α-cristobalite SiO2(101) with 4.9 single silanols per nm², band of the symmetric Si-C stretch of CH3 bonded to Si (mixed with the symmetric Si-O stretch of O bonded to two Si; one mode per cell) at the reacting site before the step O-SiMe3* + MoO2Cl2 → O-MoO2Cl* + SiMe3Cl (earlier: SiMe3(NMe2) binds at O-H and loses NMe2 as HNMe2), 1.6 nm² cell by rev-vdW-DF2 => mean length of the stretching bonds 1.871 Å
β-Si$_{3}$N$_{4}$(0001) surface terminated with 6.0 NH$_{2}$ and 6.0 NH per nm², band of the symmetric N-H stretch of weakly hydrogen-bonded NH2 bonded to Si (2 modes per cell) at the reacting site after the step N-H* + HfBr4 → N-HfBr3* + HBr, A$_{cell}$ = 1.5 nm² by rev-vdW-DF2 (remark: the product may have lower forms) => mean length of the stretching bonds 1.023 Å
bare Cu(111) surface, band of the antisymmetric Cu-O stretch of O bonded to three Cu (2 modes per cell) at the reacting site after the step RuO4 → RuO3* + O*, A$_{cell}$ = 0.9 nm² by PBEsol (remark: the product may have lower forms) => mean length of the stretching bonds 1.868 Å
Si(100)-(2×1), with one H on each dimer atom, band of the C-C stretch of CH3 bonded to C (mixed with the rock of CH3 bonded to C; the 2nd highest in wavenumber of 3 such; one mode per cell) at the reacting site after the step Si-H* + Mo(NtBu)2(NMe2)2 → Si-Mo(NtBu)2(NMe2)* + HNMe2, 1.2 nm² cell by rev-vdW-DF2 (remark: the product may have lower forms) => mean length of the stretching bonds 1.539 Å
Ge(100)-p(2×2) (clean, buckled dimers), band of the Mo-Cl stretch of Cl bonded to Mo (one mode per cell) at the reacting site before the step MoO2Cl* → MoO2* + Cl* (earlier: MoO2Cl2 dissociates at its bond to Cl), A$_{cell}$ = 1.3 nm² by rev-vdW-DF2 => mean length of the stretching bonds 2.273 Å
bare GaAs(110), band of the antisymmetric Mo-O stretch of O bonded to Ga and Mo (one mode per cell) at the reacting site after the step MoO2Cl2 → MoO2Cl* + Cl*, 1.4 nm² cell by rev-vdW-DF2 (remark: the product may have lower forms) => mean length of the stretching bonds 1.742 Å
hydroxylated α-Al2O3(0001), with 15.3 bridging OH per nm², band of the O-H stretch of OH bonded to two Al (the higher in wavenumber of 2 such; 3 modes per cell) at the reacting site before the step O-H* + Si(nPr)Cl3 → O-Si(nPr)Cl2* + HCl, 1.4 nm² cell by r²SCAN+rVV10 => mean length of the stretching bonds 0.957 Å, Cartesian force constant between the bond's two atoms (along the bond) 51.1 eV/Å²
bare Rh(111) surface, band of the antisymmetric C-H stretch of CH3 bonded to Al and Rh (2 modes per cell) at the reacting site after the step AlMe3 → AlMe2* + Me*, A$_{cell}$ = 1.0 nm² by PBEsol (remark: the product may have lower forms) => mean length of the stretching bonds 1.110 Å
amorphous InGaZnO$_{4}$ with 6.9 OH/nm², band of the Ga-O stretch of O bonded to Ga and Si (mixed with the antisymmetric Si-Cl stretch of Cl bonded to Si; the lower in wavenumber of 2 such; one mode per cell) at the reacting site after the step O-H* + O-Si(SiCl3)Cl2* → (O)2Si(SiCl3)Cl* + HCl (earlier: Si2Cl6 binds at O-H and loses Cl as HCl; SiCl3 = trichlorosilyl), A$_{cell}$ = 1.2 nm² by r²SCAN+rVV10 (remark: one small patch, and a learned potential made the glass; the product may have lower forms) => mean length of the stretching bonds 1.850 Å, Cartesian force constant between the bond's two atoms (along the bond) 12.5 eV/Å², share of the named motion in the band 58 %
bare Ru(0001) surface, band of the Al-C stretch of CH3 bonded to Al (one mode per cell) at the reacting site after the step AlMe2(OiPr) → AlMe(OiPr)* + Me*, A$_{cell}$ = 1.0 nm² by rev-vdW-DF2 (remark: the product may have lower forms) => mean length of the stretching bonds 1.968 Å
hydroxylated h-La$_{2}$O$_{3}$(0001) slab carrying 10.0 OH groups per nm², band of the O-H stretch of weakly hydrogen-bonded OH bonded to Hf and two La (one mode per cell) at the reacting site after the step O-H* + HfCl4 → O-HfCl3* + HCl, A$_{cell}$ = 1.2 nm² by PBEsol (remark: one of several forms of this termination; the product may have lower forms) => mean length of the stretching bonds 0.982 Å
hydroxylated monoclinic HfO2(-111), with 2.3 terminal OH and 2.3 bridging OH per nm², band of the Si-O stretch of O bonded to two Hf and Si (one mode per cell) at the reacting site after the step O-H* + SiMe3(NMe2) → O-SiMe3* + HNMe2, 1.3 nm² cell by r²SCAN+rVV10 (remark: the product may have lower forms) => mean length of the stretching bonds 1.657 Å, Cartesian force constant between the bond's two atoms (along the bond) 21.2 eV/Å², share of the named motion in the band 70 %